cubic RuSr2H6 (Fm-3m, cubic), (110) face, thickness t = 10.6 Å / TPSS / ionisation energy 3.85 eV
rhombohedral Pb2AlNaO6 (R3, rhombohedral), neutral Na-on-Al antisite (Na_Al), 40-atom simulation cell, with respect to the elemental phases / PBEsol / defect formation enthalpy ΔH_f 8.36 eV
triclinic Ga7AlIn4P6As6 (P1, triclinic) / LDA (remark: doubtful: the gap is so narrow that the bands may be inverted) / hole effective mass (harmonic mean over directions) 0.099 m_e
monoclinic Nb4Ta2C3 (Cm, monoclinic), W replacing Nb (W_Nb) (site 4 of 4), substitution level 1/12 / HSE03 / density of states N(E) averaged over approximately E_F ± 0.4 eV 0.274 states/eV per atom